compound & symmetry & case & theory & remark & result \\
\hline
La2Ir2Te & P63/mmc & - & r²SCAN+rVV10 & - & principal component of the electric field gradient at the iridium site 15.3 ×10²¹ V/m²; electric field gradient asymmetry η at the iridium nucleus 0.00 \\
1L MoSe$_{2}$–amorphous Ti$_{0.9}$Ta$_{0.1}$O$_{2.05}$ interface & - & - & r²SCAN with hybrid band edges & a learned potential made the glass; this method failed its lab check & conduction band discontinuity ΔE$_{c}$ (positive if higher in the insulator) 0.116 eV \\
RuNiLiNa$_{3}$O$_{6}$ & C2 & - & r²SCAN + SOC & - & anisotropy constant K 0.74 MJ/m³; MAE 0.28 meV per magnetic atom \\
SnIn$_{2}$Ir$_{2}$RhY$_{3}$ & Amm2 & 193Ir Mössbauer spectroscopy & r2SCAN meta-GGA & - & quadrupole splitting (QS) at the Ir site 5.07 mm/s; principal component of the electric field gradient at the iridium site 32.3 ×10²¹ V/m²; electric field gradient asymmetry η at the iridium nucleus 0.32 \\
Ba3SrO4 & Cmmm & La on Ba's site, site 4f at 0.25 0.25 0.5, in the growth that favours it most & r²SCAN with HSE06 band edges & further charges may be stable & E$_{form}$ (E$_{F}$ at midgap) -1.70 eV \\
AuBiBaTe$_{3}$ & P2$_{1}$/m & 197Au Mössbauer spectroscopy & r²SCAN+rVV10 & - & quadrupole splitting (QS) at the Au site 0.77 mm/s; principal component of the electric field gradient at the gold site 6.62 ×10²¹ V/m²; electric field gradient asymmetry η at the gold nucleus 0.79 \\
Fe$_{3}$VTi$_{2}$ & P4/mmm & - & r²SCAN + SOC & - & m$_{orb}$(Ti) for M ∥ c -0.022 Bohr magnetons; m$_{orb}$(Ti) for M ∥ a -0.022 Bohr magnetons \\
spurrite Ca$_{5}$Si$_{2}$O$_{11}$C & - & oxygen-site vacancy, 4e site at (0.03, 0.15, 0.62), most favorable growth conditions for the defect & r²SCAN with HSE06 band edges & further charges may be stable & E$_{f}$(q = +2, E$_{F}$ = E$_{VBM}$) -3.22 eV \\
SrNH & Pnma & phosphorus at the nitrogen position, optimal growth conditions for forming the defect & r²SCAN with HSE06 band edges & - & E$_{f}$(q = +3, E$_{F}$ = E$_{VBM}$) -0.26 eV \\
B35 SnCo & - & - & r2SCAN meta-GGA & - & plasma frequency 2.75 eV; root-mean-square Fermi velocity 3.15 ×10⁵ m/s; resistivity–mean free path product (ρλ) 23.4 ×10⁻¹⁶ Ω m²; lowest plasma frequency ω$_{p}$ 2.49 eV; maximum Drude plasma frequency 3.21 eV; figure of merit ρλ along the optimal transport axis 19.4 ×10⁻¹⁶ Ω m² \\
MnLi$_{5}$Cl$_{8}$ & Cmmm & - & r²SCAN + SOC & - & m$_{orb}$(Mn) for M ∥ a 0.005 Bohr magnetons \\
AuK$_{3}$Cs$_{2}$P$_{2}$ & P6$_{3}$/mmc & - & r²SCAN+rVV10 & - & size of the Au NMR quadrupolar coupling C$_{Q}$ 822 MHz; frequency of the uppermost Au NQR line 411 MHz \\
Mg$_{4}$Se$_{3}$S & R3m & - & r²SCAN+rVV10 and r²SCAN & - & α$_{h}$ 2.13; polaron binding energy E$_{p}$ (holes) 100 meV; h⁺ polaron eff. mass 3.3 mₑ \\
titanite-type AlCaSiO$_{4}$F & - & oxygen-on-fluorine antisite defect, optimal growth conditions for forming the defect & r²SCAN with HSE06 band edges & - & E$_{f}$(q = +1, E$_{F}$ = E$_{VBM}$) 1.82 eV; E$_{f}$(q = 0, E$_{F}$ = E$_{VBM}$) 1.50 eV; E$_{f}$(q = -1, E$_{F}$ = E$_{VBM}$) 3.40 eV \\
Ti4VIr3 & I4/mmm & - & r2SCAN meta-GGA & - & A$_{U}$ 0.06 \\
CuIrRhBa & R3m & - & r²SCAN + SOC & - & anisotropy constant K 0.75 MJ/m³; MAE 0.21 meV per magnetic atom \\
bcc Li (111)/tetragonal Pb$_{2}$ZrTiO$_{6}$ (110) [perovskite (100)] interface & - & - & r²SCAN+rVV10 with HSE06 band edges & this method failed a lab check: a barrier's change between two metals on one substrate & n-type barrier height 0.40 eV \\
ScAg$_{2}$Cs$_{3}$F$_{9}$ & P-3m1 & - & r2SCAN meta-GGA & - & spin-wave stiffness constant D 308 meV Å²; magnetic exchange stiffness (A$_{ex}$) 0.46 pJ/m \\
orthorhombic TlI (010)/cubic SiC$_{2}$N$_{4}$ (111) interface & - & - & r²SCAN+rVV10 & - & work of separation per unit area 0.08 J m-2 \\
AlZnAsS & R3m & manganese at the zinc position, optimal growth conditions for forming the defect & r²SCAN with HSE06 band edges & - & E$_{form}$ (E$_{F}$ at midgap) 0.14 eV \\
LiLaC$_{2}$O$_{6}$ & C2/c & evaluated at temperature T = 600 K & r2SCAN meta-GGA & - & 100 × τ$_{4ph}$⁻¹/τ$_{total}$⁻¹ for heat-carrying modes 12; coherence contribution to lattice thermal conductivity in percent 27 \\
TiAs$_{2}$O$_{7}$ & C2/c & molybdenum at the arsenic position, optimal growth conditions for forming the defect & r²SCAN with HSE06 band edges & further charges may be stable & E$_{form}$ (E$_{F}$ at midgap) -0.23 eV \\
Al$_{2}$GaPtBa & I4mm & - & r2SCAN meta-GGA & - & principal component of the electric field gradient at the platinum site -4.72 ×10²¹ V/m²; electric field gradient asymmetry η at the platinum nucleus 0.00 \\
Pt$_{3}$Co$_{2}$Fe & Cmmm & - & r²SCAN + SOC & - & anisotropy constant K 1.88 MJ/m³; MAE 0.32 meV per magnetic atom; μ₀H_a 3.8 T; κ (magnetic hardness) 1.25; theoretical maximum energy product 302 kJ/m³ \\